At the a dielectric-dependent hybrid with spin–orbit coupling level, the β-(Al0.25Ga0.75)2O3/β-Al0.75In0.5Ga0.75O3 interface, pseudomorphic on β-Ga2O3(−201) shows a conduction band step from the first layer to the second layer of -0.129 eV, a theoretical Eg(first layer) of 5.409 eV and a theoretical Eg(second layer) of 4.969 eV.